DFT results

Formula & Space group & System & Functional & Result \\
\hline
La$_{3}$YCu$_{4}$S$_{4}$Te$_{4}$ & P1 & - & r2SCAN & formation energy -1.48 eV/atom \\
TiMoC (titanium molybdenum carbide) & - & (110) surface slab, slab thickness of about 8 Å & PBEsol & work function 3.60 eV \\
Ba2Au3Si & Pmm2 & - & r2SCAN & lattice constant a 4.550 Å; lattice constant b 4.591 Å; lattice constant c 8.005 Å \\
MgPd$_{2}$Au$_{5}$ intermetallic & Pbam & neutral gold antisite on the palladium site, 32 atoms/cell & r2SCAN & mean outward shift of the defect site's first shell of neighbours 0.023 Å; largest shift of a host atom 0.042 Å \\